Simulation summary

Ca2Ag2Al [Immm] by GGA-PBEsol (remark: without LO-TO splitting) -> highest zone-center phonon frequency 266 cm⁻¹
ZnCd2SSe2 [P3m1] by HSE (remark: doubtful: it includes the strain energy of another functional's geometry) -> formation energy -0.57 eV per atom